First-principles data

When NiAlGe2 (P-3m1) is calculated with r2SCAN, the density is 5.53 g/cm³, the energy above competing phases is 23 meV/atom, the cohesive energy is 4.32 eV/atom and the states at Fermi level is 0.23 per eV per atom.
We ran r2SCAN on spinel trititanium tetranitride and found that its density is 4.37 g/cm³ and its cohesive energy is 6.32 eV/atom.
We ran r²SCAN+DMFT at 600 K on SrMnN2 (P21/c) (double counting: following, bands: r2scan, kelvin: 600) and found that its magnetic ions' share of the states at the poorer edge of the gap by DMFT, taken as 0 if there is no gap or a wide band sets it is 0.00 %.
When PtHfIrO6 (Pmn21) is calculated with r2SCAN, the density is 10.52 g/cm³, the energy above competing phases is 41 meV/atom, the cohesive energy is 5.77 eV/atom and the states at Fermi level is 0.16 per eV per atom.
When Hf6Ge (Pbcm) is calculated with the learned potential PET-MAD, at its own relaxed structure and not DFT's, the volume in a learned potential, at its own relaxed structure is 21.40 Å³ per atom, the formation energy in a learned potential, at its own relaxed structures is -0.205 eV per atom and the energy above rivals in a learned potential, at its own relaxed structures is 102 meV per atom.
When NbWS5 (Pm) is calculated with r²SCAN+rVV10, the volume is 20.0 Å³ per atom.
We ran r2SCAN on lanthanum monofluoride (P63/mmc) and found that its theoretical band gap is 0.00 eV.
We ran HSE06 on Fe2Nb4O13 (Cmmm) and found that its theoretical band gap is 1.75 eV.
We ran r²SCAN+U+rVV10 on V2WO7 (P21/c) and found that its volume is 10.8 Å³ per atom.
When LaPtSb (F-43m) is calculated with r2SCAN, the largest longitudinal piezoelectric stress coefficient is 0.25 C/m², the largest longitudinal piezoelectric strain coefficient is 7.2 pC/N, the largest longitudinal piezoelectric voltage coefficient is 38.0 mV m/N, the largest piezoelectric shear coefficient is 12.5 pC/N, the hydrostatic piezoelectric coefficient is 0.0 pC/N and the largest coupling of a longitudinal thickness vibration is 0.3 %.
When Hf6O12(O2) (P-1) is calculated with r²SCAN+rVV10, the net magnetic moment is 0.00 μB per atom.
When BeAl2Ge2As4 (P21/c) is calculated with r²SCAN+rVV10, the density is 4.38 g/cm³, the energy above competing phases is 37 meV/atom and the cohesive energy is 3.87 eV/atom.
We ran PBEsol on Fe7B3 (P63mc) and found that its net magnetic moment is 1.19 μB per atom.
We ran r2SCAN on Ti4Nb2Mn6Ge (R-3m) and found that its largest atomic moment is 2.70 μB, its magnetisation is 0.14 T and its size of the spin polarisation at Fermi level is 7 %.
When La2V2Ge3 (Ima2) is calculated with r2SCAN, the theoretical band gap is 0.00 eV.
When NiPd3Cu2 (P-3m1) is calculated with PBEsol, the bulk modulus is 191 GPa.
We ran r²SCAN+U on BaLa2MnO6 (Cmc21) and found that its net magnetic moment is 0.00 μB per atom.
When the (10-11) surface of BaCO3 (P-6c2) is calculated with r2SCAN, the surface energy is 0.22 J/m².
We ran r2SCAN on Cu2GaS3 (Cc) and found that its bulk modulus is 86 GPa.
We ran r2SCAN on Cu2Ti2O5 (P-1) and found that its theoretical band gap is 0.07 eV.
When YInHfTe5 (P3) is calculated with r²SCAN+rVV10, the volume is 34.4 Å³ per atom.
We ran r²SCAN+rVV10 on PtHf2S5 (P1) and found that its net magnetic moment is 0.00 μB per atom.
When Y2Mg2O5 (P-3m1) is calculated with r2SCAN, the volume is 12.6 Å³ per atom.
We ran r2SCAN on AlGe (Pmma) and found that its formation energy is 0.02 eV per atom.